r²SCAN+rVV10 run on a-Si3N4 surface bearing 4.3 NH2 groups and 4.3 NH groups per nm², reaction N-[C3H7Cl2Si]* + HfCl4 → N-HfCl3* + [C3H7Cl2Si]Cl at a full inhibitor layer of trichloro(propyl)silane (bound by Si(nPr)Cl3 + H* → SiC3H7Cl2* + HCl; 2.6 per nm²), 1.16 nm² cell (remark: not checked against measurements; its edge-sharing tetrahedra may be unusually reactive; one patch of a glass that a learned potential made; the slab has a lower form) finished: reaction energy from the separated reactants to the adsorbed products = 0.33 eV, reaction energy to the fully separated products, referenced to the separated reactants = 0.84 eV
rev-vdW-DF2 on r²SCAN+rVV10 geometries run on amorphous silicon oxycarbide with 9% C and no H (modelled as Si42C10O64), reaction Si-O + H2O → Si-OH + H-O of one molecule with one Si-O bond, at one 1.61 Å bond picked as typical, with the attacked Si bonded to 4 O, and the leaving O to 2 Si at an angle of 129° to the bond (remark: the same calculation in r2SCAN+rVV10 missed its lab check on reaction energies; the glass is a bond-switching model; the attacked bond doesn't fully break) finished: E(product) − E(empty glass) − E(free molecule) = 0.44 eV
ωB97M-V//r²SCAN+rVV10 run on amorphous SiO2 with 4.1 OH/nm², reaction O-[C5H13O2Si]* + HfCl4 → O-HfCl3* + [C5H13O2Si]Cl at a full inhibitor layer of trimethoxy(propyl)silane (bound by Si(nPr)(OMe)3 + H* → SiC5H13O2* + CH4O; 2.8 per nm²), less one molecule per cell,, 1.45 nm² cell (remark: not checked against measurements; one patch of a glass that a learned potential made; the separated products may be too high; the slab has a lower form) finished: reaction energy to the fully separated products, referenced to the separated reactants = -0.07 eV
optB88-vdW//rev-vdW-DF2 run on the reaction H2O* → OH* + H* on Ir(111) precovered with 9.7 O per nm², 1.03 nm² cell (remark: not checked against measurements; the layer rearranges into a higher form than its reference, and a lower one may exist; the search may have missed a lower arrangement of the layer) finished: Δ_rE for separately adsorbed species = 1.01 eV
optB88-vdW//rev-vdW-DF2 run on step from cyclo[C(CH2CH2)CHCHCHCH]* and O* (initial state) to cyclo[C(CHCH2)CHCHCHCH]* and OH* (final state) on the Ru(10-11) facet (remark: not checked against measurements) finished: Δ_rE for separately adsorbed species = -0.16 eV
ωB97M-V//r²SCAN+rVV10 run on amorphous HfO2 with 6.7 OH/nm², reaction SiH3Me → SiH2Me* + H* (SiH3Me = methylsilane), 1.19 nm² cell (remark: not checked against measurements; one patch of a glass that a learned potential made; the product is barely a minimum) finished: reaction energy from the separated reactants to the adsorbed products = 0.16 eV
rev-vdW-DF2 run on the reaction Si(CH3)(OCH(CH2N(CH3)2)(CH3))* → SiOCH(CH2N(CH3)2)(CH3)* + CH3* on Cu(111) (remark: not checked against measurements) finished: Δ_rE for separately adsorbed species = 1.07 eV
optB88-vdW//rev-vdW-DF2 run on *AlHI2 → *AlHI + *I on the Al/Sc-terminated Al3Sc(111) facet (remark: this method puts whole depositions too far uphill) finished: Δ_rE for separately adsorbed species = -0.19 eV
RPBE//rev-vdW-DF2 run on *MoOCl4 → *MoCl4 + *O on Mo(110) predosed with chlorine to 5.3 atoms nm⁻², 1.12 nm² cell (remark: this method puts whole depositions too far uphill; the layer rearranges into a higher form than its reference, and a lower one may exist; it may split as it lands) finished: Δ_rE for separately adsorbed species = -0.66 eV
r²SCAN+rVV10//rev-vdW-DF2 run on bond scission of adsorbed RhCl2 that gives RhCl* and Cl* on rhodium (111) (remark: this method puts whole depositions too far uphill; the slab's lower magnetic state isn't used) finished: Δ_rE for separately adsorbed species = 0.16 eV
r²SCAN+rVV10 run on amorphous Al2O3 with an OH coverage of 7.2 nm⁻², etch step *Al + *OH + HF(g) + NH3(g) → *Al-F + H2O(g) + NH3(g) (HF turning OH into H2O, with NH3 as the proton's relay), 1.11 nm² cell (remark: not checked against measurements; one patch of a glass that a learned potential made; other bonds change too; the surface is metastable, as it has a lower form) finished: reaction energy from the separated reactants to the separated products, at the best site found = -0.73 eV
rev-vdW-DF2 run on Si3H8* → SiH3SiH2* + SiH3* on Si-terminated CoSi2(111) (remark: not checked against measurements; an adsorbed state has a lower form, perhaps behind a barrier; a bond is so stretched that an adsorbate may be little more than its pieces) finished: Δ_rE for separately adsorbed species = -1.83 eV